Computed values

When La2ZnSi (lanthanum zinc silicide) in #26 is calculated with MACE-MPA-0 (machine-learned potential), the shear modulus (Hill average) is 24.21 GPa, the Young's modulus (Hill average) is 61.77 GPa, the Poisson's ratio (Hill average) is 0.276, the longitudinal speed of sound in a polycrystal is 3.674 km/s, the transverse speed of sound in a polycrystal is 2.044 km/s and the elastic Debye temperature is 227.0 K.
When Mo2C in R-3m is calculated with r2SCAN, the lattice constant a is 2.978 Å, the lattice constant c is 14.49 Å, the density is 9.126 g/cm³ and the mean distance to the nearest neighbour is 2.115 Å. As measured, Mo2C (hexagonal close-packed L'3, P63/mmc) has a density of 9.18 g/cm³ (293 K, experimental).
We ran LC-ωPBE on B5P2AsBi2 in C2 (at 5 GPa) and found that its calculated band gap is 5.70 eV.
We ran r2SCAN on K2NaInF6 in I4/m and found that its formation energy is -3.00 eV/atom.